{"formula": "YInSe₂", "sg": "R3m, No. 160", "xc": "PET-OMAD-S (machine-learned potential)", "energy of formation [eV/atom]": -1.3}
{"formula": "NbCo₂Zn", "sg": "Fm-3m, No. 225", "xc": "RPA@PBEsol", "remark": "doubtful: it includes the strain energy of another functional's geometry", "energy of formation [eV/atom]": -0.1}
{"formula": "HfNbN₂", "sg": "P-6m2, No. 187", "case": "(3,3) superlattice", "xc": "PBEsol", "energy of formation [eV/atom]": -1.6}
{"formula": "Zn₇P", "sg": "Fm-3m, No. 225", "xc": "HSE06", "remark": "doubtful: it includes the strain energy of another functional's geometry", "energy of formation [eV/atom]": 0.1}
{"formula": "In₃AlAs₂Bi₂", "sg": "Fmm2, No. 42", "xc": "LDA", "energy of formation [eV/atom]": -0.1}
{"formula": "YRu₂P₂", "sg": "I4/mmm, No. 139", "xc": "MACE-MPA-0 (machine-learned potential)", "energy of formation [eV/atom]": -1.0}
{"formula": "ZrWMo2Si8", "sg": "P4/mmm", "xc": "PBEsol", "energy of formation [eV/atom]": -0.5}
{"formula": "Mg2Au4Se3S5", "sg": "P1", "xc": "PET-OMat-S (machine-learned potential)", "energy of formation [eV/atom]": -0.4}
{"formula": "Ge₃C", "sg": "C2/m, No. 12", "xc": "optB86b-vdW", "remark": "doubtful: it includes the strain energy of another functional's geometry", "energy of formation [eV/atom]": 0.4}
{"formula": "Ga₂Al₂P₃Sb", "sg": "P3m1, No. 156", "xc": "PBEsol", "energy of formation [eV/atom]": -0.3}
{"formula": "Ca₄AsSbO", "sg": "I4mm, No. 107", "xc": "LDA", "energy of formation [eV/atom]": -1.8}
{"formula": "MgTaCu₄", "sg": "F-43m, No. 216", "xc": "HSE06", "remark": "doubtful: it includes the strain energy of another functional's geometry", "energy of formation [eV/atom]": 0.2}